formula  space group  case  method  result
Pt$_6$GaAl  P4/mmm, tetragonal  -  PBEsol  N(E) within ~0.4 eV of E$_F$ 0.569 states/eV per atom
Fe3PdNi6  P21/m  -  HSE06  N(E) within ~0.4 eV of E$_F$ 0.281 states/eV per atom; spin polarization P close to the Fermi level -23.78 %; maximum local spin moment 3.376 μ_B
Ba$_2$MgZn$_3$Si$_4$  P$\bar{4}$m2, tetragonal  -  r2SCAN  N(E) within ~0.4 eV of E$_F$ 0.228 states/eV per atom
Pt2Al  Pnma  Ga substituting for Pt (site 1 of 2), 1 in 16  r²SCAN+rVV10  N(E) within ~0.4 eV of E$_F$ 0.290 states/eV per atom